DFT results

We ran optB88-vdW//r²SCAN+rVV10 on the reaction O-H* + Ru(tmm)(CO)3 → O-Ru(CO)3(tmm·H)* (Ru(tmm)(CO)3 = tricarbonyl(trimethylenemethane)ruthenium) at a full inhibitor layer of aniline (bound by aniline + OH* → C6H6N* + H2O; 4.5 per nm²), less one molecule per cell, on amorphous Al2O3 with 7.2 OH per nm² (1.11 nm² cell) (remark: not checked against measurements; a surface atom is drawn up, over an unknown barrier; from a constrained structure, not a true saddle; one patch of a glass that a learned potential made; the slab has a lower form) and found that its saddle-point energy relative to the isolated reactants is 3.01 eV, its activation barrier from the adsorbed state is 3.68 eV and its increase in TS energy caused by the inhibitor, relative to the uninhibited surface, each at its best site is 2.62 eV.
When the reaction Ta(NtBu)(NMe2)3 → C10H26N4Ta* + H* (by C-H scission; Ta(NtBu)(NMe2)3 = (tert-butylimido)tris(dimethylamido)tantalum) at a full inhibitor layer of (dimethylamino)trimethylsilane (bound by SiMe3(NMe2) → SiC5H14N* + ½ H2; 1.9 per nm²) on bare Ru(0001) (1.57 nm² cell, gas at 10 Pa) is calculated with transition-state theory on r²SCAN+rVV10 (remark: not checked against measurements; an unconfirmed saddle; assumes that the H is carried off; the inhibitors move aside, over an unknown barrier; with estimated vibrations), the log10(r_net / s⁻¹) per site at 150 °C, competing reactions neglected is -12.9, the log10(r_net / s⁻¹) per site at 250 °C, competing reactions neglected is -11.8 and the log10(r_net / s⁻¹) per site at 350 °C, competing reactions neglected is -11.0.
When a rutile (001) TiO2/SnO2 SL (3/3 cation-layer stacking, stress-free) is calculated with r²SCAN+rVV10 (remark: not checked against measurements), the formation energy ΔEf with respect to 0.5 TiO2 + 0.5 SnO2, both in the rutile structure is 77.7 meV per formula unit.
We ran r2SCAN on an O atom (bonded to 3 In and 1 Zn; 3.32 Å from the defect) at an O vacancy holding one H (charge +1; as H on metal; the missing O was bonded to 1 Ga and 2 Zn; nearest metals Ga at 1.9 Å, Zn at 2.0 Å, Zn at 2.8 Å, Zn at 3.0 Å and Zn at 3.3 Å) in amorphous indium gallium zinc oxide with an atomic ratio of In:Ga:Zn = 2:1:1 (remark: such values missed their lab check; a learned potential made the glass) and found that its C_Q (e²qQ/h) of ¹⁷O is 4.27 MHz and its η (EFG) is 0.10.
We ran HSE06 at r²SCAN's lattice on interstitial H next to interstitial O in β-Si3N4 [P63/m] (charge +1, C1 symmetry, local vibrational mode: the 2nd highest of 2, a bend or wag of H across its bond to O) and found that its mode frequency (harmonic) is 1373 cm^-1.
When polar orthorhombic (Pca21) Hf0.5Zr0.5O2 with La on 6.25% of the cation sites, Al on 6.25% of the cation sites and compensating vacancies on 3.12% of the O sites (stress-free, one quasi-random Hf14Zr14La2Al2O62 cell, lowest unconstrained path found for polarization reversal in 32 formula units) is calculated with HSE06 on r²SCAN+rVV10 geometries (remark: the polar phase is strongly distorted), the computed band gap Eg (at the transition state) is 5.16 eV.
We ran HSE06+rVV10 on r²SCAN+rVV10 geometries on one Hf atom on suspended single-layer 1T-SnS2 with a closest-spaced pair of V_S, one per face (remark: the same calculation in r2SCAN+rVV10 missed its lab check) and found that its transition-state energy relative to the isolated atom, for passage through the sheet is -5.96 eV and its energy at the through-sheet saddle point with respect to an adatom on the defect-free sheet is 0.39 eV.
We ran CCSD(T)//ωB97X-D3(BJ) on the gas-phase dissociative electron attachment e⁻ + HfCpH2 → HfCpH⁻ + H (remark: not checked against measurements) and found that its thermochemical threshold at 0 K is 2.61 eV.
We ran r2SCAN on a Ga atom (neighbours O at 1.87, 1.91, 1.95 and 2.01 Å; nearest metal Ga at 2.81 Å; 1.75 Å from the defect) with the most spin in its sphere at an O vacancy (charge +1; the missing O was bonded to 3 Ga; nearest metals Ga at 1.8 Å, Ga at 1.9 Å, Ga at 2.7 Å, Ga at 3.4 Å and Zn at 3.4 Å) in amorphous Ga-Zn oxide (Ga:Zn = 2:1) (remark: not checked against measurements; a learned potential made the glass; this method's Ga and In couplings were 30 to 70% too small in two measured radicals; the isotropic part lacks core polarization; this form is never the stable one in HSE06) and found that its ⁶⁹Ga Fermi-contact hyperfine constant is 1368 MHz, its principal value of A(⁶⁹Ga) with the smallest magnitude is 1326 MHz, its gallium-69 principal hyperfine parameter A of intermediate magnitude is 1328 MHz and its largest-magnitude principal value of the ⁶⁹Ga hyperfine tensor is 1452 MHz.
We ran optB88-vdW//rev-vdW-DF2 on loss of one F atom from adsorbed SiCl3F to the surface, forming SiCl3* and F*, on Si-terminated WSi2(112) in the tetragonal phase (remark: the same calculation in rev-vdW-DF2 missed its lab check; a lower path, on which other bonds change too, may exist; only an estimate, as no saddle converged) and found that its Ea from the adsorbed reactant is 0.73 eV and its ETS − E(gas-phase reactant) is 0.24 eV.
When monoclinic (P21/c) Hf0.5Zr0.5O2 with Gd on 12.5% of the cation sites, Si on 6.25% of the cation sites and compensating vacancies on 3.12% of the O sites (stress-free, one quasi-random Hf13Zr13Gd4Si2O62 cell) is calculated with r²SCAN+rVV10, the mean Bader charge on Gd atoms is 2.21 e, the mean Bader charge on Hf atoms is 2.71 e, the mean Bader charge on Zr atoms is 2.67 e, the mean Bader charge on Si atoms is 3.30 e and the mean Bader charge on O atoms is -1.38 e.
When detachment of CH3 from surface-bound W(CH3), with both CH3 and W staying adsorbed, on W(110) is calculated with r²SCAN+rVV10//rev-vdW-DF2 (remark: the same calculation in rev-vdW-DF2 missed its lab check), the Ea from the adsorbed reactant is 0.36 eV.
When V_Ge near the interface of a pseudomorphic Si0.75Ge0.25 epilayer on Si(001) (0.7 Å into the Si0.75Ge0.25 from interface 1, at a site bonded to 4 Si, Fermi level at the VBM of Si0.75Ge0.25, against Ge) is calculated with HISS (remark: one site in one model; not checked against measurements), the defect formation energy E_f for q = -2 is 5.93 eV.
We ran HSE06 on r²SCAN geometries on SiGe (space group F-43m) doped with 7.3×10²⁰ cm⁻³ Pb occupying 3.12% of the Ge sublattice (non-SOC calculation, ordered alloy host at its undoped r2SCAN lattice constants, periodic neutral impurity array) (remark: not checked against measurements) and found that its host-core-aligned shift of the valence band maximum (VBM) with doping is 0.048 eV, its VBM spectral weight is 97 %, its Pb-projected weight of the valence-band edge is 3.5 %, its host-core-aligned shift of the conduction band minimum (CBM) with doping is -0.002 eV, its band-unfolding weight of the CBM state is 99 % and its Pb contribution to the conduction band minimum is 2.2 %.
When Pca2₁ Hf0.5Zr0.5O2 with 6.25% Sm on cation sites, compensated by vacancies on 1.56% of O sites (stress-free, single Hf15Zr15Sm2O63 special quasirandom structure, collective polarization reversal through the Pbcm intermediate with oxygen crossing the cation planes) is calculated with HSE06 on r²SCAN+rVV10 geometries (remark: 4f levels left out), the computed band gap Eg (at the transition state) is 4.92 eV.
When SiI3CH2CHCH2 adsorbed on Si-terminated PtSi(011) (axes b < a < c) is calculated with rev-vdW-DF2, the shortest C-Si distance (adsorbate C, surface Si) is 1.94 Å, the shortest I-Pt distance (adsorbate I, surface Pt) is 3.21 Å, the d_max(C-C) within the adsorbate is 1.57 Å, the C–Si bond length in the adsorbate is 1.87 Å and the longest Si-I bond length in the adsorbate is 2.49 Å.
We ran ωB97M-V//PBE0-D3(BJ) on gaseous Ni(iPr-fmd)2 (iPr-fmd: N,N'-diisopropylformamidinato) (remark: a ground state's spin is unsure) and found that its singlet → triplet spin-state energy ΔE is 4.6 kJ mol⁻¹.
When the aqueous oxidation of the Ge-Ge bond of GeHF2-GeH3 (a cluster model of germanium) by HO2⁻ (3 further explicit waters, etchant at 1 mol/L, multistep oxidation) is calculated with ωB97M-V/SMD//B3LYP-D4 (remark: this method missed its lab check; probably too high, as this functional overestimates saddles with a long O-O bond), the G(TS2) − G(separated reactants) for Ge–O bond making, Ge–Ge and O–O bond breaking and H transfer at 25 °C is 60.4 kJ mol⁻¹.
When wurtzite Al0.75Sc0.25N containing 16.7 at.% gallium relative to total cations ((0001)-oriented film at -3% epitaxial strain, biaxial, one Al28Sc12Ga8N48 special quasirandom structure, uniform switching through the hexagonal layered (h-BN-type) phase) is calculated with HSE06 on r²SCAN+rVV10 geometries (remark: not checked against measurements), the polarization switching barrier is 566.9 meV per formula unit.
We ran DD-r²SCAN on a vacancy of Hf in monoclinic HfO2 [P21/c] (net spin 1 μB at charge -1 and 0 μB at charge -2, in a metastable form at charge -1) (remark: one charge is never the lowest (negative U); such values missed their lab check) and found that its reorganisation energy λ for q = -1, starting at the q = -2 equilibrium geometry is 1.61 eV, its Huang–Rhys factor in charge state -1, starting from the geometry of charge state -2 is 59, its effective phonon energy ħΩ in charge state -1, along the -1/-2 configuration coordinate is 24 meV, its reorganisation energy λ for q = -2, starting at the q = -1 equilibrium geometry is 1.67 eV, its Huang–Rhys factor in charge state -2, starting from the geometry of charge state -1 is 54 and its effective phonon energy ħΩ in charge state -2, along the -1/-2 configuration coordinate is 28 meV.
We ran HSE06-D3(BJ)//r²SCAN+rVV10 on the etch step F2(g) → F (on a further Si and a further Si) + F (on a further Si), with the surface's Si-Si parted (the first reaction of F2 near the Si-Ge back bond of (*Ge)2(*SiH)SiH; Ge in place of two of the site's Si neighbours) on silicon (100)-(2×1) with a single hydrogen on each dimer atom (1.18 nm² slab cell) (remark: not checked against measurements) and found that its product energy with respect to the separated reactants is -5.39 eV.
When the gas-phase oxidative addition Ir(CH2CHCH2)(CO)2 + NH3 → IrH(CH2CHCH2)(NH2)(CO)2 is calculated with ωB97X-D3(BJ) (remark: a species has a lower, rearranged form), the d(N–H) of the broken bond in the product is 2.54 Å, the Mayer bond order of the broken N-H bond in the product is 0.04, the r(Ir–N) for the bond formed in the product is 2.09 Å, the Ir–N Mayer bond order in the product (new bond) is 0.75, the r(Ir–H) for the bond formed in the product is 1.60 Å and the Ir–H Mayer bond order in the product (new bond) is 0.81.
When surface-bound CH3C(C)CH on silicon-terminated TaSi2(10-12) is calculated with r²SCAN+rVV10//rev-vdW-DF2 (remark: the same calculation in rev-vdW-DF2 missed its lab check), the E_f (vs. CH4(g), H2(g)) is 3.44 eV.
We ran ωB97M-V//r²SCAN+rVV10 on a full inhibitor layer of (dimethylamino)trimethylsilane (bound by SiMe3(NMe2) + H* → SiC3H9* + C2H7N) on amorphous SiO2 film surface with an areal OH density of 4.1/nm² (1.45 nm² slab cell, inhibitor loading 2.8 molecules/nm²) (remark: r2SCAN+rVV10 missed its lab check on layers' densities and losses; one patch of a glass that a learned potential made; the slab has a lower form) and found that its mean reaction energy, ΔE_rxn, per molecule is -0.93 eV and its reaction energy for reinstating the most weakly bound molecule in the layer is -0.72 eV.